| formula | space group | case | method | result |
|---|---|---|---|---|
| LaYAgAl | P4mm | - | HSE06 | DOS within ~0.4 eV of EF 0.550 states/eV per atom |
| CsCu2Cl2I | P21/m | neutral I self-interstitial (I_i), 24-atom simulation cell | PBE0 | calculated width of the largest electronic gap close to EF 1.801 eV; calculated electronic gap between occupied and empty levels 1.453 eV; net spin magnetisation per cell 1 Bohr magnetons; largest local spin magnetic moment μ_spin 0.380 Bohr magnetons |